According to r2SCAN molecular dynamics, the recoil ejection of Sn from the surface of bare rutile SnO2(110) (kick along the outward normal to the Sn atom, which has 5 Sn-O bonds to the surface and lies 1.59 Å below the highest atom, 1.29 nm² cell at 0 K, one trajectory after a recoil of 16.08 eV) has a height of the Sn atom above its initial position at 10.17 fs of 0.51 angstrom, a height of the Sn atom above its initial position at 21.6 fs of 1.05 angstrom, a height of the Sn atom above its initial position at 33.82 fs of 1.58 angstrom, a height of the Sn atom above its initial position at 44.66 fs of 2.03 angstrom, a height of the Sn atom above its initial position at 58.66 fs of 2.57 angstrom and a height of the Sn atom above its initial position at 71.81 fs of 3.01 angstrom.